First-principles data

| Crystal | Symmetry | System | Functional | Result | expt. |
|---|---|---|---|---|---|
| D03 Ta3W(331) slab | - | - | r2SCAN | E_vac − EF 4.32 eV | - |
| zinc blende cadmium selenide | F-43m | temperature: 300 | HSE06 | HSE06 BTE lattice thermal conductivity κL in the best-conducting direction at room temperature 10.19 W/(m K); Tr(κL)/3 of the isotope-pure crystal at room temperature from the phonon Boltzmann equation with HSE06 10.48 W/(m K); τ_4ph⁻¹/τ_tot⁻¹ for heat-carrying phonons at room temperature (HSE06, Boltzmann equation) 31.9 %; Λ50 at room temperature (phonon BTE, HSE06) 250.6 nm; phonon thermal conductivity along a at room temperature from the BTE with HSE06 force constants 10.19 W/(m K); κ_lat along the b axis at room temperature from the phonon Boltzmann equation in HSE06 10.19 W/(m K) | CdSe (hexagonal, point group 6mm, P63mc): thermal conductivity = 6.2 W/(m K) (single crystal, in the basal plane, 293 K) |
| orthorhombic yttrium orthoferrite | - | - | r2SCAN+U, at 0 K, by one route | spontaneous electric polarisation (Ps) 0 μC cm⁻² | - |
| alpha-divanadium carbide | - | - | r2SCAN | ΔEf -0.56 eV per atom | V2C (phase not stated): formation enthalpy = -147.28 kJ/mol, or -0.50881 eV/atom (298 K) |
| Ca2Cu3Zn8Al6 | P-1 | - | r2SCAN | K0 90 GPa | - |
| SnMoO2S2 | P3m1 | - | HSE06 | calculated energy gap 1.67 eV | - |
| Ti2PoO6 | Pbcn | - | HSE06 | ion-clamped dielectric constant 6.33; lowest Γ-point optical vibrational wavenumber 35 cm-1; top of the phonon spectrum at Γ with the LO–TO correction applied 871 cm-1 | - |
| HgTe6 | C2 | - | HSE06 | calculated lowest direct bandgap 1.23 eV | - |